With PBE, we obtain for tantalum rhodium germanide (TaRhGe) [Pnma] a magnetic moment per atom of 0.00 μB/atom.

With optB88-vdW, we obtain for sodium tin antimonide (NaSnSb) [P6₃mc] a magnetic moment per atom of 0.00 μB/atom.

Calculations on iridium fluoride (IrF₃) [R3̄c] with r2SCAN yield a magnetic moment per atom of 0.00 μB/atom.

Calculations on the Ca-Y-Al compound CaYAl₄ [F4̄3m] with r2SCAN yield a magnetic moment per atom of 0.00 μB/atom.

With r2SCAN, we obtain for the La-Ag-Al compound LaAgAl₃ [I4mm] a magnetic moment per atom of 0.00 μB/atom.

Calculations on Th3RuAl5 [P-62m] with PBEsol yield a magnetic moment per atom of 0.00 μB/atom.

With r²SCAN+rVV10, we obtain for KH2AsO4 [Fdd2] a magnetic moment per atom of 0.00 μB/atom.

Calculations on Br1 Cl1 Ge1 [Pc] with optB86b-vdW yield a magnetic moment per atom of 0.00 μB/atom.

With HSE06, we obtain for copper nickel manganese oxide (Cu₂NiMnO₆) [R3] a magnetic moment per atom of 0.10 μB/atom.

Calculations on As1 Bi1 Ge1 O6 [P312] with r2SCAN yield a magnetic moment per atom of 0.00 μB/atom.

Calculations on Cl4 H4 In1 N1 [I4₁/a] with HSE06+D3 yield a magnetic moment per atom of 0.00 μB/atom.

With PBE, we obtain for the Li-Mg-Ru-Ga compound LiMgRuGa [F4̄3m] a magnetic moment per atom of 0.00 μB/atom.

Calculations on titanium aluminum nitride (Ti₂₈Al₁₆N₁₇) [P3m1] with r2SCAN yield a magnetic moment per atom of 0.00 μB/atom.

With r²SCAN+rVV10, we obtain for Ge1 Hf3 O8 [I4̄2m] a magnetic moment per atom of 0.00 μB/atom.

Calculations on CsBeB3N4 [P63/mmc] with r2SCAN yield a magnetic moment per atom of 0.00 μB/atom.

With r²SCAN+rVV10, we obtain for Br2 Ge2 Se1 [R3̄m] a magnetic moment per atom of 0.00 μB/atom.

With r2SCAN, we obtain for O6 S1 Sm2 [C2/c] (remark: 4f moments left out) a magnetic moment per atom of 0.00 μB/atom.

With r2SCAN, we obtain for silver oxide (AgO) [C2/m] a magnetic moment per atom of 0.00 μB/atom.

Calculations on Re2Sb4O13 [P21/c] with r²SCAN+rVV10 yield a magnetic moment per atom of 0.00 μB/atom.

With r2SCAN, we obtain for Mg6SbPN2 [P4/mmm] a magnetic moment per atom of 0.00 μB/atom.

Calculations on iridium platinum boride (IrPt₂B₃) [P6̄m2] with r2SCAN yield a magnetic moment per atom of 0.00 μB/atom.

With r²SCAN+rVV10, we obtain for Y2CBr2 [R-3m] a magnetic moment per atom of 0.00 μB/atom.

Calculations on F1 O2 Ta1 [Pmma] with r²SCAN+rVV10 yield a magnetic moment per atom of 0.00 μB/atom.

Calculations on Sb2SiO5 [Cmc21] with r2SCAN yield a magnetic moment per atom of 0.00 μB/atom.

With r2SCAN, we obtain for Ba3Sn2O7 [I4/mmm] a magnetic moment per atom of 0.00 μB/atom.

Calculations on Br1 F1 Ge1 [Pnma] with r²SCAN+rVV10 yield a magnetic moment per atom of 0.00 μB/atom.

With PBE, we obtain for the Ca-Cd compound CaCd₃ [Pm3̄m] a magnetic moment per atom of 0.00 μB/atom.

Calculations on thallium lead fluoride (Tl₂PbF₄) [I4/mmm] with r²SCAN+rVV10 yield a magnetic moment per atom of 0.00 μB/atom.

Calculations on strontium zinc niobium oxide (Sr₃ZnNb₂O₉) [P3̄m1] with r2SCAN yield a magnetic moment per atom of 0.00 μB/atom.

With r²SCAN+rVV10, we obtain for Br1 I1 [Cmcm] a magnetic moment per atom of 0.00 μB/atom.

Calculations on Na3Au [P63/mcm] with r2SCAN yield a magnetic moment per atom of 0.00 μB/atom.

With r2SCAN, we obtain for lithium lanthanum titanium oxide (LiLaTi₂O₆) [R3] a magnetic moment per atom of 0.00 μB/atom.